| compound | case | theory | remark | highest normal stress reached in ideal tensile deformation [GPa] |
|---|---|---|---|---|
| fcc Cu Σ5(210)[001] symmetric tilt grain boundary with substitutional Sc | one Sc atom per 0.14 nm² of boundary, pulled along its normal at 0 K with the lateral lattice held, 30-site bicrystal 3.6 Å across at its narrowest with boundaries 12 Å apart | r2SCAN | not checked against measurements; a rearranged structure's, as it gave way in part first, so it may depend much on the loading steps; usually a few % past an instability | 13.0 |